Relaxed structures from a DFT study of V on Hf's site at the coherent twin boundary through the cations on (111) in HfN (Fm-3m)

They can include metastable forms and reference structures, such as a clean host or a free molecule. Learned potentials proposed many of the starting structures, and made any amorphous part.

A guest at one site (Hf125N126V, net moment 2 μB), relaxed in r2SCAN:
252
Lattice="9.6 0 0 -4.8 8.3139 0 0 0 36.7369" pbc="T T T"
Hf 0 3.72 1.24
Hf -1.578 6.454 1.24
Hf 1.578 6.454 1.24
Hf 1.589 0.917 1.271
Hf 4.8 0.926 1.258
Hf 8.011 0.917 1.271
Hf 3.202 3.694 1.258
Hf 6.398 3.694 1.258
Hf 4.8 6.479 1.271
N 3.197 1.846 2.55
N 6.403 1.846 2.55
N 4.8 4.622 2.55
N 0 1.827 2.562
N -1.605 4.616 2.553
N 1.605 4.616 2.553
N -3.218 7.4 2.562
N 0 7.396 2.553
N 3.218 7.4 2.562
Hf -1.589 2.756 3.841
Hf 1.589 2.756 3.841
Hf 0 5.543 3.842
Hf -3.208 5.56 3.841
Hf 3.208 5.56 3.841
Hf -1.619 8.312 3.841
Hf 1.619 8.312 3.841
V 0 0 3.872
Hf 4.8 2.771 3.854
N 1.593 0.92 5.163
N 4.8 0.922 5.172
N 8.007 0.92 5.163
N 0 3.691 5.171
N 3.199 3.696 5.172
N 6.401 3.696 5.172
N -1.604 6.469 5.171
N 1.604 6.469 5.171
N 4.8 6.474 5.163
Hf 0 1.836 6.449
Hf -3.21 7.396 6.449
Hf 3.21 7.396 6.449
Hf 3.211 1.854 6.483
Hf 6.389 1.854 6.483
Hf -1.601 4.618 6.462
Hf 1.601 4.618 6.462
Hf 4.8 4.606 6.483
Hf 0 7.391 6.462
N 0 0 7.718
N -1.595 2.767 7.714
N 1.595 2.767 7.714
N 4.8 2.771 7.731
N -3.201 5.549 7.714
N 0 5.543 7.719
N 3.201 5.549 7.714
N -1.606 8.312 7.714
N 1.606 8.312 7.714
Hf 1.598 0.923 9.108
Hf 4.8 0.921 9.11
Hf 8.002 0.923 9.108
Hf 0 3.695 9.109
Hf 3.198 3.696 9.11
Hf 6.402 3.696 9.11
Hf -1.6 6.466 9.109
Hf 1.6 6.466 9.109
Hf 4.8 6.468 9.108
N 0 0 10.501
N 3.2 0.002 10.5
N 6.4 0.002 10.5
N 1.601 2.77 10.5
N 4.8 2.771 10.503
N 7.999 2.77 10.5
N 0 5.543 10.501
N 3.202 5.542 10.5
N 6.398 5.542 10.5
Hf 0 1.848 11.764
Hf 3.2 1.848 11.769
Hf 6.4 1.848 11.769
Hf -1.6 4.619 11.767
Hf 1.6 4.619 11.767
Hf 4.8 4.619 11.769
Hf -3.199 7.39 11.764
Hf 0 7.39 11.767
Hf 3.199 7.39 11.764
N 1.599 0.923 13.056
N 4.8 0.923 13.056
N 8.001 0.923 13.056
N 0 3.694 13.056
N 3.199 3.695 13.056
N 6.401 3.695 13.056
N -1.601 6.467 13.056
N 1.601 6.467 13.056
N 4.8 6.468 13.056
Hf 0 0 14.388
Hf 3.201 0 14.387
Hf 6.399 0 14.387
Hf -1.601 2.772 14.387
Hf 1.601 2.772 14.387
Hf 4.8 2.771 14.388
Hf -3.2 5.542 14.387
Hf 0 5.543 14.387
Hf 3.2 5.542 14.387
N 0 1.848 15.694
N 3.2 1.847 15.695
N 6.4 1.847 15.695
N -1.6 4.619 15.695
N 1.6 4.619 15.695
N 4.8 4.619 15.695
N -3.2 7.39 15.694
N 0 7.39 15.695
N 3.2 7.39 15.694
Hf 1.6 0.923 16.992
Hf 4.8 0.924 16.992
Hf 8.001 0.923 16.992
Hf 0 3.694 16.993
Hf 3.2 3.695 16.992
Hf 6.4 3.695 16.992
Hf -1.601 6.467 16.993
Hf 1.601 6.467 16.993
Hf 4.8 6.467 16.992
N 0 0 18.303
N 3.201 0 18.303
N 6.399 0 18.303
N -1.601 2.772 18.303
N 1.601 2.772 18.303
N 4.8 2.771 18.304
N -3.2 5.542 18.303
N 0 5.543 18.301
N 3.2 5.542 18.303
Hf 0 1.848 19.613
Hf 3.199 1.847 19.613
Hf 6.401 1.847 19.613
Hf -1.599 4.619 19.613
Hf 1.599 4.619 19.613
Hf 4.8 4.62 19.613
Hf -3.2 7.39 19.613
Hf 0 7.389 19.613
Hf 3.2 7.39 19.613
N 1.6 0.923 20.91
N 4.8 0.924 20.909
N 8 0.923 20.91
N 0 3.694 20.911
N 3.2 3.695 20.909
N 6.4 3.695 20.909
N -1.601 6.467 20.911
N 1.601 6.467 20.911
N 4.8 6.467 20.91
Hf 0 0 22.218
Hf 3.201 0.001 22.217
Hf 6.399 0.001 22.217
Hf -1.601 2.771 22.217
Hf 1.601 2.771 22.217
Hf 4.8 2.771 22.219
Hf -3.2 5.542 22.217
Hf 0 5.543 22.217
Hf 3.2 5.542 22.217
N 0 1.848 23.549
N 3.199 1.847 23.549
N 6.401 1.847 23.549
N -1.6 4.619 23.549
N 1.6 4.619 23.549
N 4.8 4.62 23.549
N -3.2 7.39 23.549
N 0 7.39 23.549
N 3.2 7.39 23.549
Hf 1.6 0.924 24.841
Hf 4.8 0.924 24.84
Hf 8 0.924 24.841
Hf 0 3.695 24.84
Hf 3.201 3.695 24.84
Hf 6.399 3.695 24.84
Hf -1.6 6.466 24.84
Hf 1.6 6.466 24.84
Hf 4.8 6.466 24.841
N 0 0 26.102
N 3.2 0 26.103
N 6.4 0 26.103
N -1.6 2.772 26.103
N 1.6 2.772 26.103
N 4.8 2.771 26.105
N -3.2 5.543 26.103
N 0 5.543 26.104
N 3.2 5.543 26.103
Hf 0 1.848 27.494
Hf 3.2 1.847 27.494
Hf 6.4 1.847 27.494
Hf -1.6 4.619 27.495
Hf 1.6 4.619 27.495
Hf 4.8 4.619 27.494
Hf -3.2 7.39 27.494
Hf 0 7.39 27.495
Hf 3.2 7.39 27.494
N 0 0 28.886
N 3.199 0.001 28.886
N 6.401 0.001 28.886
N -1.6 2.77 28.886
N 1.6 2.77 28.886
N 4.8 2.771 28.889
N -3.201 5.543 28.886
N 0 5.543 28.888
N 3.201 5.543 28.886
Hf 1.6 0.924 30.145
Hf 4.8 0.921 30.144
Hf 8 0.924 30.145
Hf 0 3.696 30.144
Hf 3.198 3.696 30.144
Hf 6.402 3.696 30.144
Hf -1.599 6.466 30.144
Hf 1.599 6.466 30.144
Hf 4.8 6.466 30.145
N 0 1.849 31.438
N 3.202 1.848 31.438
N 6.398 1.848 31.438
N -1.604 4.617 31.439
N 1.604 4.617 31.439
N 4.8 4.617 31.438
N -3.199 7.39 31.438
N 0 7.395 31.439
N 3.199 7.39 31.438
Hf 0 0 32.774
Hf 3.199 -0.001 32.773
Hf 6.401 -0.001 32.773
Hf -1.599 2.77 32.773
Hf 1.599 2.77 32.773
Hf 4.8 2.771 32.774
Hf -3.2 5.544 32.773
Hf 0 5.543 32.763
Hf 3.2 5.544 32.773
N 1.602 0.925 34.077
N 4.8 0.922 34.074
N 7.998 0.925 34.077
N 0 3.695 34.077
N 3.199 3.696 34.074
N 6.401 3.696 34.074
N -1.6 6.466 34.077
N 1.6 6.466 34.077
N 4.8 6.464 34.077
Hf 0 1.844 35.373
Hf 3.201 1.848 35.374
Hf 6.399 1.848 35.374
Hf -1.601 4.618 35.374
Hf 1.601 4.618 35.374
Hf 4.8 4.618 35.374
Hf -3.203 7.392 35.373
Hf 0 7.391 35.374
Hf 3.203 7.392 35.373
N 0 0 36.687
N 3.193 0 36.689
N 6.407 0 36.689
N -1.596 2.765 36.689
N 1.596 2.765 36.689
N 4.8 2.771 36.681
N -3.203 5.549 36.689
N 0 5.543 36.661
N 3.203 5.549 36.689

A guest at one site (Hf125N126V, net moment 2.2 μB), relaxed in r2SCAN:
252
Lattice="9.6 0 0 -4.8 8.3139 0 0 0 36.7369" pbc="T T T"
Hf -0.01 3.701 1.249
Hf 6.411 3.701 1.249
Hf -1.6 6.454 1.249
Hf 1.601 0.925 1.257
Hf 4.799 0.925 1.257
Hf 8 0.925 1.263
Hf 3.2 3.693 1.257
Hf 1.599 6.466 1.263
Hf 4.801 6.466 1.263
N 3.2 7.39 2.524
N 3.2 1.848 2.557
N 0.014 1.852 2.56
N 6.386 1.852 2.56
N -1.6 4.619 2.569
N 1.603 4.604 2.56
N 4.797 4.604 2.56
N -3.189 7.4 2.56
N -0.011 7.4 2.56
Hf 3.2 5.576 3.838
Hf 1.629 8.297 3.838
Hf 4.771 8.297 3.838
Hf 3.2 0.013 3.872
Hf 1.612 2.765 3.872
Hf 4.788 2.765 3.872
Hf 8 2.762 3.851
Hf 0.008 5.547 3.851
Hf 6.392 5.547 3.851
N 1.592 0.919 5.17
N 4.808 0.919 5.17
N 8 0.941 5.191
N 0 3.695 5.185
N 3.2 3.704 5.17
N 6.4 3.695 5.185
N -1.6 6.466 5.185
N 1.585 6.458 5.191
N 4.815 6.458 5.191
V 3.2 1.848 6.402
Hf 0.034 1.848 6.486
Hf 6.366 1.848 6.486
Hf -1.6 4.619 6.488
Hf 1.617 4.59 6.486
Hf 4.783 4.59 6.486
Hf -3.183 7.419 6.486
Hf -0.017 7.419 6.486
Hf 3.2 7.39 6.453
N 0.001 0.001 7.728
N 3.2 0.027 7.717
N 6.399 0.001 7.728
N 1.623 2.758 7.717
N 4.777 2.758 7.717
N 8 2.762 7.721
N 0.008 5.547 7.721
N 3.2 5.541 7.728
N 6.392 5.547 7.721
Hf 1.614 0.932 9.102
Hf 4.786 0.932 9.102
Hf 8 0.92 9.112
Hf -0.009 3.7 9.124
Hf 3.2 3.679 9.102
Hf 6.409 3.7 9.124
Hf -1.6 6.456 9.124
Hf 1.603 6.468 9.112
Hf 4.797 6.468 9.112
N 0.001 0.001 10.508
N 6.399 0.001 10.508
N -1.6 2.773 10.505
N 1.594 2.775 10.502
N 4.806 2.775 10.502
N -3.198 5.542 10.505
N -0.002 5.542 10.505
N 3.2 5.541 10.508
N -1.6 8.307 10.502
Hf 0 1.846 11.756
Hf 3.2 1.848 11.756
Hf 6.4 1.846 11.756
Hf -1.6 4.619 11.782
Hf 1.602 4.619 11.756
Hf 4.798 4.619 11.756
Hf -3.201 7.391 11.756
Hf 0.001 7.391 11.756
Hf 3.2 7.39 11.77
N 1.601 0.924 13.055
N 4.799 0.924 13.055
N 8 0.926 13.056
N 0.004 3.693 13.055
N 3.2 3.694 13.055
N 6.396 3.693 13.055
N -1.6 6.471 13.055
N 1.598 6.465 13.056
N 4.802 6.465 13.056
Hf 0.001 0 14.389
Hf 6.399 0 14.389
Hf 1.596 2.774 14.388
Hf 4.804 2.774 14.388
Hf 8 2.768 14.389
Hf 0.002 5.544 14.389
Hf 3.2 5.542 14.389
Hf 6.398 5.544 14.389
Hf -1.6 8.309 14.388
N 0.001 1.847 15.694
N 3.2 1.848 15.688
N 6.399 1.847 15.694
N -1.6 4.619 15.693
N 1.601 4.619 15.694
N 4.799 4.619 15.694
N -3.2 7.391 15.694
N 0 7.391 15.694
N 3.2 7.39 15.693
Hf 1.601 0.924 16.99
Hf 4.799 0.924 16.99
Hf 8 0.925 16.989
Hf 0.001 3.694 16.991
Hf 3.2 3.694 16.99
Hf 6.399 3.694 16.991
Hf -1.6 6.468 16.991
Hf 1.599 6.466 16.989
Hf 4.801 6.466 16.989
N 3.2 0 18.302
N 6.401 0 18.3
N 9.599 0 18.3
N -1.6 2.772 18.301
N 1.6 2.771 18.302
N 4.8 2.771 18.302
N -3.2 5.542 18.301
N 0 5.542 18.301
N 3.2 5.544 18.3
Hf 0 1.847 19.612
Hf 3.2 1.848 19.609
Hf 6.4 1.847 19.612
Hf -1.6 4.619 19.611
Hf 1.6 4.619 19.612
Hf 4.8 4.619 19.612
Hf -3.201 7.39 19.612
Hf 0.001 7.39 19.612
Hf 3.2 7.39 19.613
N 1.601 0.924 20.909
N 4.799 0.924 20.909
N 8 0.924 20.909
N 0 3.695 20.908
N 3.2 3.694 20.909
N 6.4 3.695 20.908
N -1.6 6.467 20.908
N 1.6 6.466 20.909
N 4.8 6.466 20.909
Hf -0.001 0 22.214
Hf 3.2 0.001 22.215
Hf 6.401 0 22.214
Hf -1.6 2.773 22.215
Hf 1.6 2.771 22.215
Hf 4.8 2.771 22.215
Hf -3.199 5.542 22.215
Hf -0.001 5.542 22.215
Hf 3.2 5.543 22.214
N 0 1.846 23.546
N 3.2 1.848 23.547
N 6.4 1.846 23.546
N -1.6 4.619 23.546
N 1.601 4.619 23.546
N 4.799 4.619 23.546
N -3.201 7.391 23.546
N 0.001 7.391 23.546
N 3.2 7.39 23.547
Hf 1.6 0.924 24.839
Hf 4.8 0.924 24.839
Hf 8 0.924 24.839
Hf -0.001 3.696 24.836
Hf 3.2 3.695 24.839
Hf 6.401 3.696 24.836
Hf -1.6 6.465 24.836
Hf 1.6 6.466 24.839
Hf 4.8 6.466 24.839
N 0 0 26.1
N 3.2 0 26.101
N 6.4 0 26.1
N -1.6 2.772 26.102
N 1.6 2.771 26.101
N 4.8 2.771 26.101
N -3.199 5.542 26.102
N -0.001 5.542 26.102
N 3.2 5.543 26.1
Hf 0 1.847 27.492
Hf 3.2 1.848 27.493
Hf 6.4 1.847 27.492
Hf -1.6 4.619 27.493
Hf 1.6 4.619 27.492
Hf 4.8 4.619 27.492
Hf -3.2 7.39 27.492
Hf 0 7.39 27.492
Hf 3.2 7.39 27.492
N 3.2 0.001 28.885
N 6.401 -0.001 28.881
N 9.599 -0.001 28.881
N 1.601 2.771 28.885
N 4.799 2.771 28.885
N 8 2.769 28.884
N 0.002 5.544 28.884
N 3.2 5.544 28.881
N 6.398 5.544 28.884
Hf 1.596 0.921 30.141
Hf 4.804 0.921 30.141
Hf 8 0.922 30.146
Hf 0 3.695 30.137
Hf 3.2 3.7 30.141
Hf 6.4 3.695 30.137
Hf -1.6 6.466 30.137
Hf 1.601 6.467 30.146
Hf 4.799 6.467 30.146
N 3.2 1.848 31.434
N 0.005 1.852 31.436
N 6.395 1.852 31.436
N -1.6 4.619 31.441
N 1.598 4.612 31.436
N 4.802 4.612 31.436
N -3.193 7.392 31.436
N -0.007 7.392 31.436
N 3.2 7.39 31.435
Hf 3.2 0.001 32.774
Hf 1.601 2.771 32.774
Hf 4.799 2.771 32.774
Hf 8 2.762 32.77
Hf 0.008 5.547 32.77
Hf 3.2 5.547 32.767
Hf 6.392 5.547 32.77
Hf 1.604 8.312 32.767
Hf 4.796 8.312 32.767
N 1.597 0.922 34.071
N 4.803 0.922 34.071
N 8 0.928 34.08
N -0.006 3.698 34.069
N 3.2 3.699 34.071
N 6.406 3.698 34.069
N -1.6 6.46 34.069
N 1.597 6.464 34.08
N 4.803 6.464 34.08
Hf 3.2 1.848 35.371
Hf 0.005 1.852 35.371
Hf 6.395 1.852 35.371
Hf -1.6 4.619 35.378
Hf 1.599 4.612 35.371
Hf 4.801 4.612 35.371
Hf -3.193 7.393 35.371
Hf -0.007 7.393 35.371
Hf 3.2 7.39 35.355
N 3.2 0 36.688
N 1.6 2.771 36.688
N 4.8 2.771 36.688
N 8 2.761 36.676
N 0.009 5.548 36.676
N 3.2 5.547 36.678
N 6.391 5.548 36.676
N 1.604 8.312 36.678
N 4.796 8.312 36.678

A guest at one site (Hf125N126V, net moment 0.8 μB), relaxed in r2SCAN:
252
Lattice="9.6 0 0 -4.8 8.3139 0 0 0 36.7369" pbc="T T T"
Hf 1.6 0.924 1.247
Hf 1.6 6.466 1.246
Hf 4.798 0.927 1.255
Hf 8.002 0.927 1.255
Hf -0.001 3.692 1.255
Hf 3.201 3.692 1.255
Hf 6.4 3.695 1.254
Hf -1.604 6.467 1.255
Hf 4.804 6.467 1.255
N 6.4 1.842 2.548
N -1.595 4.622 2.548
N 1.6 4.619 2.547
N 4.795 4.622 2.548
N 0 7.39 2.547
N 3.2 7.39 2.547
N 0.002 1.847 2.556
N 3.198 1.847 2.556
N -3.2 7.392 2.556
Hf 0.001 0 3.859
Hf 3.199 0 3.859
Hf 1.6 2.77 3.859
Hf 4.809 2.776 3.858
Hf 7.991 2.776 3.858
Hf 0.004 5.545 3.862
Hf 3.196 5.545 3.862
Hf 6.4 5.533 3.858
Hf 1.6 8.309 3.862
N 1.6 0.924 5.191
N 4.791 0.928 5.189
N 8.009 0.928 5.189
N 0.001 3.685 5.189
N 3.199 3.685 5.189
N 6.4 3.695 5.194
N -1.608 6.472 5.189
N 1.6 6.466 5.181
N 4.808 6.472 5.189
Hf 0.011 1.841 6.496
Hf 3.189 1.841 6.496
Hf 6.4 1.847 6.472
Hf -1.6 4.619 6.472
Hf 1.6 4.634 6.465
Hf 4.8 4.619 6.472
Hf -3.2 7.403 6.496
Hf 0.013 7.382 6.465
Hf 3.187 7.382 6.465
N 0.011 0.006 7.747
N 3.189 0.006 7.747
N 6.4 0.006 7.739
N -1.588 2.764 7.744
N 1.6 2.759 7.747
N 4.788 2.764 7.744
N -0.005 5.54 7.739
N 3.205 5.54 7.739
N -3.2 5.557 7.744
V 1.6 0.924 9.122
Hf 4.781 0.911 9.122
Hf 8.019 0.911 9.122
Hf 0.021 3.685 9.122
Hf 3.179 3.685 9.122
Hf 6.4 3.695 9.122
Hf -1.599 6.489 9.122
Hf 1.6 6.466 9.122
Hf 4.799 6.489 9.122
N 0.011 0.006 10.498
N 3.19 0.006 10.498
N 6.4 0.006 10.505
N -1.588 2.764 10.501
N 1.6 2.759 10.498
N 4.788 2.764 10.501
N -0.005 5.54 10.505
N 3.205 5.54 10.505
N -3.2 5.557 10.501
Hf 0.011 1.841 11.749
Hf 3.189 1.841 11.749
Hf -3.2 7.402 11.749
Hf 6.4 1.847 11.773
Hf -1.6 4.619 11.773
Hf 1.6 4.634 11.78
Hf 4.8 4.619 11.773
Hf 0.013 7.382 11.78
Hf 3.187 7.382 11.78
N 1.6 0.924 13.054
N 4.791 0.928 13.056
N 8.009 0.928 13.056
N 0.001 3.685 13.056
N 3.199 3.685 13.056
N 6.4 3.695 13.051
N -1.608 6.472 13.056
N 1.6 6.466 13.064
N 4.808 6.472 13.056
Hf 0.001 0 14.385
Hf 3.199 0 14.385
Hf 1.6 2.771 14.385
Hf 4.809 2.776 14.387
Hf 7.991 2.776 14.387
Hf 0.004 5.545 14.382
Hf 3.196 5.545 14.382
Hf 6.4 5.533 14.387
Hf 1.6 8.309 14.382
N 0.002 1.846 15.689
N 3.198 1.846 15.689
N 6.4 1.842 15.696
N -1.595 4.622 15.696
N 1.6 4.619 15.698
N 4.795 4.622 15.696
N -3.2 7.392 15.689
N 0 7.39 15.698
N 3.2 7.39 15.698
Hf 1.6 0.924 16.998
Hf 4.798 0.927 16.99
Hf 8.002 0.927 16.99
Hf -0.002 3.692 16.99
Hf 3.202 3.692 16.99
Hf 6.4 3.695 16.991
Hf -1.604 6.467 16.99
Hf 1.6 6.466 16.999
Hf 4.804 6.467 16.99
N 6.4 0.001 18.299
N 1.6 2.774 18.301
N 4.803 2.773 18.303
N 7.998 2.773 18.303
N -0.001 5.542 18.299
N 3.201 5.542 18.299
N 6.4 5.54 18.303
N -1.597 8.312 18.301
N 4.797 8.312 18.301
Hf 0.001 1.847 19.609
Hf 3.199 1.847 19.609
Hf 6.4 1.844 19.612
Hf -1.597 4.62 19.612
Hf 1.6 4.619 19.612
Hf 4.797 4.62 19.612
Hf -3.2 7.391 19.609
Hf 0.001 7.39 19.612
Hf 3.199 7.39 19.612
N 1.6 0.924 20.912
N 4.798 0.925 20.909
N 8.002 0.925 20.909
N 0 3.693 20.909
N 3.2 3.693 20.909
N 6.4 3.695 20.905
N -1.602 6.467 20.909
N 1.6 6.466 20.911
N 4.802 6.467 20.909
Hf 6.4 0.001 22.214
Hf 1.6 2.774 22.215
Hf 4.802 2.772 22.216
Hf 7.998 2.772 22.216
Hf -0.001 5.542 22.214
Hf 3.201 5.542 22.214
Hf 6.4 5.541 22.216
Hf -1.597 8.312 22.215
Hf 4.797 8.312 22.215
N 0.001 1.847 23.545
N 3.199 1.847 23.545
N 6.4 1.845 23.547
N -1.598 4.62 23.547
N 1.6 4.619 23.547
N 4.798 4.62 23.547
N -3.2 7.391 23.545
N 0 7.39 23.547
N 3.2 7.39 23.547
Hf 1.6 0.924 24.839
Hf 4.8 0.925 24.84
Hf 8 0.925 24.84
Hf -0.001 3.695 24.84
Hf 3.201 3.695 24.84
Hf 6.4 3.695 24.835
Hf -1.601 6.466 24.84
Hf 1.6 6.466 24.837
Hf 4.801 6.466 24.84
N 0 0 26.1
N 3.2 0 26.1
N 6.4 0 26.1
N -1.601 2.772 26.1
N 1.6 2.772 26.1
N 4.801 2.772 26.1
N -3.2 5.542 26.1
N 0 5.542 26.1
N 3.2 5.542 26.1
Hf 0 1.847 27.491
Hf 3.2 1.847 27.491
Hf 6.4 1.848 27.491
Hf -1.6 4.619 27.491
Hf 1.6 4.62 27.491
Hf 4.8 4.619 27.491
Hf -3.2 7.39 27.491
Hf 0.001 7.39 27.491
Hf 3.199 7.39 27.491
N 0 0 28.882
N 3.2 0 28.882
N 6.4 0 28.882
N -1.601 2.772 28.882
N 1.6 2.772 28.882
N 4.801 2.772 28.882
N -3.2 5.542 28.882
N 0 5.542 28.882
N 3.2 5.542 28.882
Hf 1.6 0.924 30.143
Hf 4.8 0.925 30.142
Hf 8 0.925 30.142
Hf -0.001 3.695 30.142
Hf 3.201 3.695 30.142
Hf 6.4 3.695 30.147
Hf -1.601 6.466 30.142
Hf 1.6 6.466 30.144
Hf 4.801 6.466 30.142
N 0.001 1.847 31.437
N 3.199 1.847 31.437
N 6.4 1.845 31.435
N -1.598 4.62 31.435
N 1.6 4.619 31.435
N 4.798 4.62 31.435
N -3.2 7.391 31.437
N 0 7.39 31.435
N 3.2 7.39 31.435
Hf 6.4 0.001 32.767
Hf 1.6 2.774 32.767
Hf 4.801 2.772 32.766
Hf 7.999 2.772 32.766
Hf -0.001 5.542 32.767
Hf 3.201 5.542 32.767
Hf 6.4 5.541 32.766
Hf -1.597 8.312 32.767
Hf 4.797 8.312 32.767
N 1.6 0.924 34.07
N 4.798 0.925 34.073
N 8.002 0.925 34.073
N 0 3.693 34.073
N 3.2 3.693 34.073
N 6.4 3.695 34.077
N -1.602 6.467 34.073
N 1.6 6.466 34.071
N 4.802 6.467 34.073
Hf 0.001 1.847 35.372
Hf 3.199 1.847 35.372
Hf 6.4 1.844 35.37
Hf -1.597 4.62 35.37
Hf 1.6 4.619 35.369
Hf 4.797 4.62 35.37
Hf -3.2 7.391 35.372
Hf 0.001 7.39 35.369
Hf 3.199 7.39 35.369
N 6.4 0.001 36.683
N 1.6 2.774 36.681
N 4.802 2.773 36.678
N 7.998 2.773 36.678
N -0.001 5.542 36.683
N 3.201 5.542 36.683
N 6.4 5.54 36.678
N -1.597 8.312 36.681
N 4.797 8.312 36.681
